Calculated properties

crystal	symmetry	method	result
Y3ScO6 (yttrium scandium oxide)	#148	r²SCAN	G_VRH 68.39 GPa; VRH Young's modulus 179.1 GPa; second-order elastic constant C11 266.6 GPa; second-order elastic constant C12 96.48 GPa; second-order elastic constant C13 119.8 GPa
Ti6C5N	C2/m	SevenNet-0 (machine-learned potential)	G_VRH 154.9 GPa; VRH Young's modulus 391.0 GPa; Poisson's ratio νH in the Hill approximation 0.262; polycrystalline longitudinal sound velocity 9.837 km s⁻¹; speed of sound (shear waves, polycrystal) 5.585 km s⁻¹; ΘD (elastic) 856.2 K
Cd2Hg3S2Te3	Cm	Stillinger-Weber (force field)	G_VRH 20.27 GPa; VRH Young's modulus 53.48 GPa; Poisson's ratio νH in the Hill approximation 0.320; polycrystalline longitudinal sound velocity 3.290 km s⁻¹; speed of sound (shear waves, polycrystal) 1.694 km s⁻¹; ΘD (elastic) 181.9 K
CsCdBiBr6 (cesium cadmium bismuth bromide)	#149	r²SCAN	G_VRH 4.30 GPa; VRH Young's modulus 11.57 GPa; second-order elastic constant C11 23.27 GPa; second-order elastic constant C12 12.68 GPa; second-order elastic constant C13 9.57 GPa
InAl5NAs5	#25	SevenNet-l3i5+D3(BJ) (machine-learned potential)	G_VRH 28.63 GPa; VRH Young's modulus 76.59 GPa; Poisson's ratio νH in the Hill approximation 0.337; Vickers hardness (empirical model) 4.324 GPa; polycrystalline longitudinal sound velocity 5.283 km s⁻¹; speed of sound (shear waves, polycrystal) 2.617 km s⁻¹
In3Ga2AsSb4	#160	PET-OMAD-S (machine-learned potential)	G_VRH 22.29 GPa; VRH Young's modulus 57.36 GPa; second-order elastic constant C11 77.94 GPa; second-order elastic constant C12 28.27 GPa; second-order elastic constant C13 25.96 GPa; second-order elastic constant C33 87.87 GPa
BaV4O6 (barium vanadium oxide)	#123	MACE-MPA-0 (machine-learned potential)	G_VRH 56.64 GPa; VRH Young's modulus 143.7 GPa; second-order elastic constant C11 154.5 GPa; second-order elastic constant C12 67.76 GPa; second-order elastic constant C13 70.63 GPa; second-order elastic constant C33 213.9 GPa
RbAgC2 (rubidium silver carbide)	#131	PET-MAD-S 1.6 (machine-learned potential)	G_VRH 11.96 GPa; VRH Young's modulus 31.16 GPa; second-order elastic constant C11 154.3 GPa; second-order elastic constant C12 7.20 GPa; second-order elastic constant C13 6.96 GPa; second-order elastic constant C33 12.63 GPa
LaEuAg2Cu2Ge4	C222	SevenNet-0 (machine-learned potential)	G_VRH 23.93 GPa; VRH Young's modulus 65.08 GPa; Poisson's ratio νH in the Hill approximation 0.360; polycrystalline longitudinal sound velocity 3.759 km s⁻¹; speed of sound (shear waves, polycrystal) 1.759 km s⁻¹; ΘD (elastic) 217.8 K
BaTa4C6	P4/mmm	SevenNet-0 (machine-learned potential)	G_VRH 66.58 GPa; VRH Young's modulus 177.8 GPa; second-order elastic constant C11 378.6 GPa; second-order elastic constant C12 105.2 GPa; second-order elastic constant C13 107.0 GPa; second-order elastic constant C33 253.0 GPa
Mn2FePtNi2 intermetallic	#99	MACE-MPA-0 (machine-learned potential)	G_VRH 58.61 GPa; VRH Young's modulus 156.5 GPa; second-order elastic constant C11 230.3 GPa; second-order elastic constant C12 78.57 GPa; second-order elastic constant C13 162.3 GPa; second-order elastic constant C33 205.6 GPa
Pd7Au	Fm-3m	PET-MAD-S 1.6 (machine-learned potential)	G_VRH 37.35 GPa; VRH Young's modulus 104.0 GPa; second-order elastic constant C11 186.2 GPa; second-order elastic constant C12 148.0 GPa; second-order elastic constant C44 58.36 GPa; Poisson's ratio νH in the Hill approximation 0.392